Computed values

crystal & theory & remark & bond dissociation energy (BDE) at 0 K [eV] \\
\hline
gas-phase dissociation SiMe2(NHtBu) → SiMe2 + NHtBu & B2GP-PLYP-D3(BJ)//ωB97X-D3(BJ) & not checked against measurements & 3.24 \\